Calculated properties

## gaseous Li(allyl), name: (allyl)lithium
B2GP-PLYP-D3(BJ)//ωB97X-D3(BJ) results
remark: not checked against measurements
VIE: 6.86 eV
adiabatic ionization energy: 6.46 eV

## gaseous Mg(OH)(OiPr), name: hydroxo(isopropoxo)magnesium
r²SCAN-D4//ωB97X-D3(BJ) results
remark: not checked against measurements
VIE: 8.82 eV
adiabatic ionization energy: 8.59 eV
adiabatic electron affinity: 0.52 eV
vertical detachment energy of the anion: 1.27 eV